Calculated properties

| crystal | symmetry | case | theory | remark | result |
|---|---|---|---|---|---|
| tetragonal TiRhPtZn | I-4m2, no. 119 | - | HSE06 | - | D(E) averaged from about 0.4 eV below to about 0.4 eV above EF 0.277 states/eV per atom |
| TaNbIr4 | P1 | - | r2SCAN | - | D(E) averaged from about 0.4 eV below to about 0.4 eV above EF 0.604 states/eV per atom; E_mix (ref. TaIr2 and NbIr2, both C2/m) 0.339 meV/atom |
| Mo3Co | Pm-3n | Mn substituting for Co, 1 in 8 | PBEsol | - | D(E) averaged from about 0.4 eV below to about 0.4 eV above EF 1.105 states/eV per atom; spin polarization around the Fermi energy -8.60 %; total spin magnetic moment of the cell 10.25 μB; largest local magnetic moment (spin contribution) 1.641 μB |
| monoclinic Mg2Ir2Si | C2/m, no. 12 | - | r2SCAN | - | D(E) averaged from about 0.4 eV below to about 0.4 eV above EF 0.386 states/eV per atom |
| tetragonal SrFe2PAs | I4mm, no. 107 | - | LDA | - | D(E) averaged from about 0.4 eV below to about 0.4 eV above EF 0.678 states/eV per atom |
| monoclinic Sr2Au2Sb | C2/m, no. 12 | neutral vacancy on the antimony sublattice, calculated in a cell of 30 atoms | PBEsol | doubtful: it relaxed to a cell whose proportions differ from the given one's by over 8% | D(E) averaged from about 0.4 eV below to about 0.4 eV above EF 0.438 states/eV per atom |
| Li3Tl | Fm-3m | - | TASK | - | D(E) averaged from about 0.4 eV below to about 0.4 eV above EF 0.356 states/eV per atom |
| 2H-NbS2 | P63/mmc | Pd substituting for Nb, 1 in 8 | SCAN+rVV10 | doubtful: the cells may differ in a second way, such as a distortion that only some of them made, so their differences needn't come from the stated change | D(E) averaged from about 0.4 eV below to about 0.4 eV above EF 0.456 states/eV per atom |
| orthorhombic Ti3Mo13 | Amm2, no. 38 | - | HSE06 | - | D(E) averaged from about 0.4 eV below to about 0.4 eV above EF 0.518 states/eV per atom |
| rhombohedral Ta2Mn3Ge | R-3m, no. 166 | neutral vacancy on the manganese sublattice, calculated in a cell of 24 atoms | PBEsol | - | D(E) averaged from about 0.4 eV below to about 0.4 eV above EF 1.037 states/eV per atom; spin polarization around the Fermi energy 30.04 %; total spin magnetic moment of the cell 8.615 μB; largest local magnetic moment (spin contribution) 1.049 μB |
| cubic PtPd6Ag | Fm-3m, no. 225 | iron replacing palladium, on 1 of 24 sublattice sites | PBEsol | doubtful | D(E) averaged from about 0.4 eV below to about 0.4 eV above EF 1.237 states/eV per atom; total spin magnetic moment of the cell 7.09 μB |
| tetragonal TaNb14Mo | P4/mmm, no. 123 | neutral vacancy on the niobium sublattice (site 3 of 5), calculated in a cell of 32 atoms | r2SCAN | - | D(E) averaged from about 0.4 eV below to about 0.4 eV above EF 1.196 states/eV per atom |
| tetragonal Nb5Ge2Sb | I4/mcm, no. 140 | - | rev-vdW-DF2 | - | D(E) averaged from about 0.4 eV below to about 0.4 eV above EF 0.590 states/eV per atom |
| tetragonal IrRhIn2 | P4/mmm, no. 123 | - | r2SCAN | - | D(E) averaged from about 0.4 eV below to about 0.4 eV above EF 0.408 states/eV per atom |
| cubic Ti2Rh6B | Fm-3m, no. 225 | niobium replacing titanium, on 1 of 8 sublattice sites | PBEsol | - | D(E) averaged from about 0.4 eV below to about 0.4 eV above EF 0.527 states/eV per atom |
| tetragonal CoAuSn4 | P4/mmm, no. 123 | - | vdW-DF3-opt1 | - | D(E) averaged from about 0.4 eV below to about 0.4 eV above EF 0.523 states/eV per atom |